Crystal, Space group, Theory, Minimum optical phonon frequency ω_min at the Γ point (imaginary modes negative) [cm⁻¹]
Hf3NbCN2, I4mm, MACE-MPA-0 (machine-learned potential), 110.7
La5YSb6, C2/m, PBEsol, 66.97
HfPtSi, P21/m, PET-OMat-S (machine-learned potential), 59.82
Ni3Bi2Te2, C2/m, PET-OMat-S (machine-learned potential), 54.76
RhCo4, R-3m, PET-OMat-S (machine-learned potential), 81.32
In5N2AsSb2, Cm, PBEsol, 35.52
Sr6PtBi2, P-62m, PET-OMat-S (machine-learned potential), 42.86
MgHfSb, P4/nmm, PBEsol, 92.29
Ti2Mo6Al, C2/m, MACE-MPA-0 (machine-learned potential), 145.4
CdSnWO6, P4_2nm, PET-OMAD-S (machine-learned potential), 63.90
Pt3PdSe8, R-3m, rVV10, 74.74
FePd3Au, C2/c, EAM (force field), 55.47